Calculated properties

proton-transfer transition state of the gas-phase ligand exchange HfI4 + CH3C(O)OH → Hf(CH3C(O)O)I3 + HI, singlet reaction channel by ωB97X-D3(BJ) -> H-I distance (forming bond) 1.78 Å, Mayer bond order (MBO) of the H–I bond being formed 0.65
gas-phase TS for protolytic formation of TaH2I3 from TaHI4 and H2 with release of HI, singlet reaction channel by ωB97X-D3(BJ) -> H-I distance (forming bond) 1.64 Å, Mayer bond order (MBO) of the H–I bond being formed 0.84